Simulation summary

Calculations on the ligand transfer F* + SiHCl(CH3)2 → Cl* + SiHF(CH3)2, which hands Cl to a top Si atom (originally bonded to 3 O and 1 F) on α-cristobalite SiO2(101) with 4.9 F per nm² (1.63 nm² cell) with ωB97M-V//r2SCAN+rVV10 (remark: not checked against measurements) yield an E_ads of the reactant prior to reaction (more negative = stronger binding) of -0.43 eV, an energy change of reaction, separated reactants to products after desorption of 0.12 eV, an energy change from the separated reactants to the products as adsorbed, desorption not included of -0.17 eV and a desorption energy of the volatile product of 0.29 eV.
Calculations on Ge (Fd-3m) with Te on 1.56% of the Ge sites (6.8×10²⁰ cm⁻³) (periodic array of neutral dopants, at the undoped r2SCAN lattice) with r2SCAN (remark: rough, as the carriers share unlike valleys) yield an average linear lattice strain if the cell were allowed to relax of 0.528 % and a fractional lattice constant change divided by dopant number density of 7.73 Å^3.
With r2SCAN+rVV10//rev-vdW-DF2, we obtain for B2* cracking to 2 atomic B* on a CoSi(100) slab with an Co/Si mixed termination (remark: not checked against measurements; the surface itself rearranges; the slab's lower magnetic state isn't used) an energy change of the surface reaction, each species adsorbed on its own of 1.77 eV.
Calculations on the loss of H⁻ from PbH4 on gas-phase electron attachment to leave neutral PbH3 with CCSD(T)//ωB97X-D3(BJ) (remark: not checked against measurements) yield a thermochemical threshold E_th(0 K) of 2.12 eV.
Calculations on oxygen vacancy in a metal-insulator-metal structure with amorphous HfO2 and Pt(111) electrodes (distance to the outermost electrode plane 3.5 Å, interface 1, in am-HfO2, coordination 3 Hf, sheet density 9.9×10¹³ cm⁻²) with PBEsol (remark: one site in one model; includes another atom's leaving its site; only its sign was checked against measurements) yield an electron barrier shift (positive for an increase in effective work function) of -0.38 eV.
Calculations on the gas-phase dissociative ionization e⁻ + Mg(thd)2 → Mg(thd)⁺ + thd + 2 e⁻ (thd: 2,2,6,6-tetramethyl-3,5-heptanedionato) with PBE0-D3(BJ)//ωB97X-D3(BJ) (remark: not checked against measurements) yield a thermochemical threshold E_th(0 K) of 11.31 eV.
Calculations on the cleavage of the Si–Cl bond by water, assisted by HF, in the Si(SiH3)3–Cl cluster model of halogen-etched silicon in aqueous solution (extra explicit waters: 3, etchant: 1 M, mechanism: associative) with B3LYP-D4/C-PCM (remark: this method missed its lab check; the vibrations don't confirm a saddle) yield a Gibbs free energy at 25 °C of the upper point relative to the lower point (points taken from the ωB97M-V barrier) of 45.3 kJ/mol.
With ωB97M-V//ωB97X-D3(BJ), we obtain for the gas-phase dissociation Ge(OH)(OtBu)⁺ → Ge(OtBu) + OH⁺ (remark: not checked against measurements) a ΔE_diss(0 K) of 8.46 eV.